First-principles data

| Crystal | Theory | Remark | Result |
|---|---|---|---|
| glassy Al-Si-Ba-O (cation ratio Al:Si:Ba = 47:35:18) | r²SCAN+rVV10 | a learned potential made the glass | ρ 3.235 g/cm^3; elastic modulus 73.0 GPa; mean coordination of the cations 4.75; average distance between bonded atoms 2.044 Å; formation energy relative to the pure elements -3.17 eV/atom |
| glassy Nb-Ti-Ga-O (cation ratio Nb:Ti:Ga = 58:27:15) | r2SCAN meta-GGA | a learned potential made the glass | εs 22.4 |
| glassy Sn-In-Hf-Zn-O (cation ratio Sn:In:Hf:Zn = 41:28:24:7) | r2SCAN meta-GGA | a learned potential made the glass | εs 16.6 |
| glassy tin-selenium-sulfur (8 at.% Sn, 51 at.% Se and 41 at.% S) | r²SCAN+rVV10 | a learned potential made the glass | ρ 3.563 g/cm^3; elastic modulus 12.5 GPa; mean coordination number ⟨r⟩ 2.19; average distance between bonded atoms 2.319 Å; formation energy relative to the pure elements 0.0163 eV/atom |
| melt-quenched amorphous cobalt-tantalum-boron-phosphorus (56 at.% Co, 9 at.% Ta, 24 at.% B and 11 at.% P) | r2SCAN meta-GGA | a learned potential made the glass | ρ 9.132 g/cm^3; average distance between bonded atoms 2.411 Å; formation energy relative to the pure elements -0.172 eV/atom |
| glassy indium-gallium-tellurium (18 at.% In, 8 at.% Ga and 74 at.% Te) | r²SCAN+rVV10 | a learned potential made the glass | ρ 5.662 g/cm^3; elastic modulus 22.8 GPa; mean coordination number ⟨r⟩ 3.03; average distance between bonded atoms 2.825 Å; formation energy relative to the pure elements -0.170 eV/atom |
| amorphous Sn46Zn35W19 oxide | r²SCAN+rVV10 | a learned potential made the glass | ρ 6.449 g/cm^3; elastic modulus 93.9 GPa; mean coordination of the cations 5.30; average distance between bonded atoms 2.006 Å; formation energy relative to the pure elements -1.83 eV/atom |
| glassy Hf33.7Ba6.9O29.7N29.7 | r²SCAN with HSE06's shift | a learned potential made the glass | calculated optical band gap (Tauc) 3.01 eV; refractive index at 633 nm 2.384 |
| glassy germanium-silicon-tellurium (46 at.% Ge, 22 at.% Si and 32 at.% Te) | r²SCAN with HSE06's shift | a learned potential made the glass | refractive index at 1550 nm 4.493 |
| amorphous Ge8Se92 | r2SCAN meta-GGA | a learned potential made the glass | εs 7.87 |
| glassy Sn-Zn-Hf-O (cation ratio Sn:Zn:Hf = 68:23:9) | r²SCAN+rVV10 | a learned potential made the glass | ρ 6.619 g/cm^3; elastic modulus 124 GPa; mean coordination of the cations 5.60; average distance between bonded atoms 2.055 Å; formation energy relative to the pure elements -1.90 eV/atom |
| amorphous Hf53Ta36Ti11 oxide | r²SCAN+rVV10 | a learned potential made the glass | ρ 8.332 g/cm^3; elastic modulus 127 GPa; mean coordination of the cations 6.16; average distance between bonded atoms 2.049 Å; formation energy relative to the pure elements -3.42 eV/atom |